formula, symmetry, functional, electronic density of states near the Fermi level (within about 0.4 eV) [states/eV per atom]
RhPt2Zn4, I4/mmm, r2SCAN, 0.276
hexagonal V₃S₄, No. 176, LDA, 0.603